Computed values

r2SCAN run on indium gallium oxide (amorphous, 1 In per 2 Ga), Ga atom (bonded to 5 O; 2.54 Å from the defect) at an O vacancy (charge +2; the missing O was bonded to 2 In and 1 Ga; nearest metals Ga at 2.2 Å, In at 2.5 Å, Ga at 2.5 Å, In at 2.9 Å and In at 3.5 Å) (remark: such values missed their lab check; a learned potential made the glass) finished: ⁷¹Ga NMR quadrupolar coupling parameter C_Q = -20.8 MHz, electric field gradient asymmetry parameter = 0.81
r2SCAN run on amorphous 1:4:1 indium-gallium-zinc oxide, O atom (bonded to 2 Ga and 1 Zn; 2.85 Å from the defect) at interstitial H (charge +1; as a hydroxyl; nearest metals Ga at 2.4 Å, Ga at 2.4 Å, Ga at 2.8 Å, Zn at 2.9 Å and Ga at 3.0 Å) (remark: not checked against measurements; a learned potential made the glass; without the cell's charged background, about 0.2 eV higher per unit of positive charge; with the core hole its sign may differ) finished: initial-state O 1s core-level binding energy shift relative to the O average in the defect-free film = -0.37 eV, initial-state chemical shift of the O 1s XPS binding energy from the same atom's defect-free value = -0.05 eV
r2SCAN+rVV10 run on amorphous In2O3, reaction In-O + H2 → In-H + H-O of one molecule with one In-O bond, at one 2.23 Å bond picked as typical, with the attacked In bonded to 6 O, and the leaving O to 4 In at angles of 101°, 103° and 114° to the bond, at the transition state (remark: a learned potential made the glass; reducing the cations instead may be far more favourable) finished: d(In–O) between the attacked and leaving atoms = 2.97 Å, r(In_attacked–H_mol) for the molecule's attacking atom = 2.26 Å, attacking hydrogen–transferred hydrogen separation = 0.77 Å, interatomic distance between the departing O and the migrating H = 1.69 Å
PBEsol + non-self-consistent spin-orbit coupling on rescaled r2SCAN geometries run on PdSi (No. 62), freestanding 0.52-nm-thick (010)-oriented thin film, 3 atomic layers, 300 K, current along [100] (remark: not checked against measurements) finished: ballistic conductance per unit width = 2.40 G₀/nm, ballistic Landauer conductance per cross-sectional area G/A = 0.362 ×10¹⁵ S/m², area-normalized ballistic conductance relative to bulk = 0.602, relative conductivity σ/σ_bulk (constant-τ approximation, same τ for both) = 0.279
r2SCAN run on an extra C atom in amorphous MoN, mean over cells (remark: not checked against measurements; a most stable site has a host atom moved to another place, and a lower one may have been missed; the glass itself settled at a saddle, which makes this unsure; leaves out a cell with no converged saddle; a learned potential made the glass) finished: zero-point vibrational correction to E_a for diffusion = -0.04 eV
rev-vdW-DF2//r2SCAN+rVV10 run on β-Si3N4 (0001) surface with OH and NH densities of 6.0 and 6.0 nm⁻², respectively, reaction O-H* + ZnEt2 → O-ZnEt* + C2H6 (first ligand exchange), 1.50 nm² cell (remark: not checked against measurements) finished: adsorption energy of the reactant before it reacts (negative values mean binding) = -0.45 eV, reaction energy with both reactants and products at infinite separation = -1.23 eV, best-site reaction energy including product desorption, from separated reactants to separated products (best of the sites found) = -1.27 eV, product-complex energy relative to the separated reactants (products adsorbed, not yet desorbed) = -1.47 eV, desorption energy of the gaseous product = 0.23 eV
HSE06 run on wurtzite GaN, vacancy–cadmium complex (V_N–Cd_Ga), charge +1, spin 1/2, about Cs symmetry, nucleus: Ga with 4 N at 1.93 to 1.99 Å, 5.16 Å from the atom with the most spin (remark: this charge is never the stable one; rough, as it's sensitive to the k-mesh; the isotropic part lacks core polarization) finished: Fermi contact term for ⁶⁹Ga = 21.8 MHz, ⁶⁹Ga anisotropic hyperfine parameter b (A∥ = a + 2b) = 1.50 MHz
HSE06 run on BN (No. 216), magnesium–beryllium complex (Mg_B–Be_B), charge -1, spin 1/2, about Cs symmetry, nucleus: Mg with 4 N at 1.82 to 1.85 Å, part of the defect, 1.85 Å from the atom with the most spin (remark: the isotropic part lacks core polarization) finished: ²⁵Mg Fermi contact term a_iso = 0.55 MHz, b(²⁵Mg) = (A∥ − a)/2 = -4.09 MHz
r2SCAN with semicore states run on indium zinc oxide (amorphous, 1 In per 2 Zn), O atom (bonded to 2 In and 2 Zn at 2.01 to 2.19 Å), defect-free, quenched sample 7 (remark: such values missed their lab check; a learned potential made the glass; the sign means little, as η is near 1) finished: C_Q (e²qQ/h) of ¹⁷O = -3.22 MHz
HSE06 run on anatase (TiO2), substitutional vanadium on the titanium site, net spin 0 μB at charge +1 and 1 μB at charge 0 (remark: such values missed their lab check) finished: relaxation energy in charge state +1, from the equilibrium geometry of charge state 0 = 0.93 eV, Huang–Rhys factor S for relaxation in charge state +1 from the geometry of charge state 0 = 19, ħω_eff, charge state q = +1, along the +1/0 configuration coordinate = 43 meV, relaxation energy in charge state 0, from the equilibrium geometry of charge state +1 = 1.16 eV, Huang–Rhys factor S for relaxation in charge state 0 from the geometry of charge state +1 = 24, ħω_eff, charge state q = 0, along the +1/0 configuration coordinate = 42 meV
optB88-vdW//rev-vdW-DF2 run on reaction Mo(CH2CHCH2)Cp(CO)2* + H* → Mo(CH2CHCH2)(CO)2* + CpH* on Mo(111) (remark: the same calculation in rev-vdW-DF2 missed its lab check; the path may rise further; the barrier may be far too high, as the path may not begin at the reactant's lowest pose; only an estimate, as no saddle converged) finished: E_a relative to separately adsorbed reactants = 1.61 eV
PBE0-D3(BJ)/SMD//B3LYP-D4 run on wet-etch step in which aqueous F⁻ breaks the Si-O bond of the SiO2 cluster model SiF3-OSiH3, 1 further explicit water, etchant at 1 mol/L, associative path (remark: this method missed its lab check; with so few waters the barrier may be far off) finished: overall free-energy barrier ΔG‡ (25 °C, largest climb from the reactants or any earlier minimum, even an off-pathway one) = 73.2 kJ/mol, log10 of the pseudo-first-order Eyring rate constant per bond in s⁻¹ at 25 °C and 1 mol/L etchant = 0.0
DD-PBE0 on HSE06 geometries run on corundum (Al2O3), magnesium–carbon complex (Mg_Al–C_O), charge 0, spin 1/2, about C1 symmetry, nucleus: Al with 5 O at 1.79 to 2.06 Å and 1 C at 2.00 Å, 2.0 Å from the atom with the most spin (remark: the sign means little, as η is near 1) finished: ²⁷Al C_Q = -6.68 MHz
RPBE on r2SCAN geometries run on Al2Au (No. 225), Si solute, rich limits set by the pure elements or spontaneous vacancies, ignoring other compounds (remark: the same calculation in r2SCAN missed its lab check) finished: equilibrium E_a for Al-vacancy-assisted diffusion from the ground-state site, Au-rich = 1.68 eV, equilibrium activation energy for diffusion by the Al vacancy mechanism, relative to its most stable site (Al-rich limit) = 2.99 eV
r2SCAN on PBEsol geometries run on Ru (P63/mmc), randomly placed S atoms on Ru sites, 3.1 per 100 lattice sites finished: approximate Ru share of the projected DOS at the Fermi level = 99 %, approximate S share of the projected DOS at the Fermi level = 1 %
transition-state theory with Eckart tunneling on CCSD(T)//ωB97X-D3(BJ) run on gas-phase oxidative addition of HF to RhCl3 to form RhHCl3F (remark: the same calculation in ωB97M-V missed its lab check on rates; a ground state's spin is unsure; part of the path wasn't followed, so the barrier may be higher; needs a change of spin, so may be far slower; may be far slower at low pressure; a path in another spin may be far faster; its basis overbinds saddles with such heavy atoms, so the barrier is probably too low) finished: log10 of the high-pressure rate constant k_∞ (cm³ molecule⁻¹ s⁻¹) on the triplet potential energy surface at T = 100 °C = -36.5, log10 of the high-pressure rate constant k_∞ (cm³ molecule⁻¹ s⁻¹) on the triplet potential energy surface at T = 200 °C = -31.3, log10 of the high-pressure rate constant k_∞ (cm³ molecule⁻¹ s⁻¹) on the triplet potential energy surface at T = 300 °C = -27.9, log10 of the high-pressure rate constant k_∞ (cm³ molecule⁻¹ s⁻¹) on the triplet potential energy surface at T = 400 °C = -25.5